First-principles data

## As-for-Si substitution near the Si4O5N2/Si(001) interface, mixed N/O coordination (1 N, 3 O), 1.6 Å inside a-Si4O5N2 from interface 2
HSE results
remark: one site in one model; includes a wider rearrangement of the stack; this method missed its lab check
thermodynamic charge-state transition energy (0/-1) from the top of the silicon valence band: 1.11 eV
separation of the Si conduction-band bottom from the 0/-1 charge-state transition level, E_CBM − ε: 0.02 eV
defect level (0/-1) above E_V of a-Si4O5N2: 3.37 eV
(0/-1) charge transition level below the CBM of amorphous Si4O5N2: 2.63 eV

## a Si vacancy with added 4 H near the interface of Si3N4 on Si(001), 1.2 Å into the Si from interface 1
r²SCAN results
remark: one site in one model; one charge is only metastable; a nearby site is lower; a lower state of another sort isn't counted; includes a wider rearrangement of the stack; its depth differs with its charge; the same calculation in HSE06 missed its lab check
thermodynamic charge-state transition energy (+2/+1) from the top of the silicon valence band: -0.78 eV

## N on Si's site with added H near the interface of HfO2 on Si(001), 1.8 Å into the Si from interface 1, the upper (001) face of Si against HfO2
TASK results
remark: one site in one model; one charge is only metastable; the passivant doesn't stay bonded at the defect; includes a wider rearrangement of the stack; its depth differs with its charge; the same calculation in HSE06 missed its lab check
thermodynamic charge-state transition energy (+2/0) from the top of the silicon valence band: -1.91 eV
thermodynamic charge-state transition energy (+1/0) from the top of the silicon valence band: -3.65 eV
thermodynamic charge-state transition energy (0/-1) from the top of the silicon valence band: 2.11 eV

## O vacancy with added 2 F near the interface of SiO2 on Si(001) (model 3), 0.3 Å deep in Si, measured from interface 1
r²SCAN results
remark: one site in one model; one charge is only metastable; includes a wider rearrangement of the stack; the same calculation in HSE06 missed its lab check
thermodynamic charge-state transition energy (+2/0) from the top of the silicon valence band: -0.72 eV
thermodynamic charge-state transition energy (+1/0) from the top of the silicon valence band: -1.26 eV

## oxygen vacancy near the HfSiO4/Si(001) interface, depth 4.0 Å in a-HfSiO4 from interface 1, top Si(001) face/HfSiO4, site bound to 1 Si and 2 Hf
HISS results
remark: one site in one model; the same calculation in HSE06 missed its lab check
thermodynamic charge-state transition energy (+1/0) from the top of the silicon valence band: 1.19 eV

## interstitial H near the interface of Si2N2O on Si(001), 0.4 Å into the amorphous Si2N2O from interface 2, bonded to 1 N at charge +1, bonded to 1 N at charge -1
HSE results
remark: one site in one model; a metastable level; the H stays a proton, with its electrons on the stack's own atoms; this method missed its lab check
thermodynamic charge-state transition energy (0/-1) from the top of the silicon valence band: 0.90 eV
separation of the Si conduction-band bottom from the 0/-1 charge-state transition level, E_CBM − ε: 0.22 eV
defect level (0/-1) above E_V of a-Si2N2O: 2.67 eV
(0/-1) charge transition level below the CBM of amorphous Si2N2O: 2.34 eV

## interstitial H near the interfaces of the ZrO2/SiO2 stack on Si(001), depth 0.7 Å in the amorphous SiO2, from interface 2 (the first interface between SiO2 and ZrO2), 1 O neighbours in charge state +1, 2 Zr in charge state -1
HSE results
remark: one site in one model; its depth differs with its charge; this method missed its lab check
thermodynamic charge-state transition energy (+1/-1) from the top of the silicon valence band: 0.59 eV
separation of the Si conduction-band bottom from the +1/-1 charge-state transition level, E_CBM − ε: 0.54 eV
defect level (+1/-1) above E_V of a-SiO2: 4.11 eV
(+1/-1) charge transition level below the CBM of amorphous SiO2: 3.36 eV
defect level (+1/-1) above E_V of a-ZrO2: 3.68 eV
(+1/-1) charge transition level below the CBM of amorphous ZrO2: 1.38 eV